Simulation summary

With TPSS, we obtain for a (1 0 0)-oriented LaLuO<sub>3</sub> surface in P2<sub>1</sub>/m, No. 11 (11.9-Å-thick slab) (remark: doubtful: it includes the strain energy of another functional's geometry) a γ<sub>surf</sub> of 0.7 J/m².
Calculations on HfO$_9$SnSr$_3$Zr in Amm2 with GGA-PBEsol yield a ρ<sub>calc</sub> of 6.400 g cm⁻³, a mean nearest-neighbor separation of 2.204 angstrom, a cell length a of 4.110 angstrom, a lattice parameter b of 5.786 angstrom, a c lattice constant of 17.36 angstrom and a Sn–neighbour distance averaged over the 6 closest atoms of 2.040 angstrom.
With PET-OMAD-S (machine-learned potential), we obtain for ReSTe in F-43m, No. 216 an E<sub>f</sub> of -0.4 eV atom⁻¹.
With LDA, we obtain for a (11-20)-oriented InGaAsSb surface in R3m, No. 160 (4.3-Å-thick slab) an electron affinity (EA) of 3.9 eV.
Calculations on Cu<sub>Ge</sub> in SnGeSeTe in Pmm2, No. 25 (25% Cu-doped, at a (001) biaxial strain of -0.75% (ordered structure's axes)) with GGA-PBEsol yield a cell length a of 4.122 angstrom, a lattice parameter b of 5.866 angstrom, a c lattice constant of 4.452 angstrom, an average nearest-neighbor distance at the 4-coordinate dopant site of 2.619 angstrom and a ΔV/V (per-atom volumes) of -0.856 %.
Measurements on CdTe (cubic, F-43m) find an electron affinity of 4.28 eV. With GGA-PBE, we obtain for a (1 1 0)-oriented zinc-blende CdTe surface in F-43m, No. 216 (4.7-Å-thick slab) an electron affinity (EA) of 3.5 eV.
Calculations on a two-dimensional structure of CoCrS<sub>2</sub>Br<sub>2</sub> in Pmm2, No. 25 (thickness of 2 layers) with LDA yield a max. atomic spin moment m<sub>s</sub> of 2.702 μ_B.
With HSE06@PBE, we obtain for a two-dimensional structure of Ga<sub>2</sub>SeS (remark: doubtful) a VBM depth below vacuum of 6.7 eV.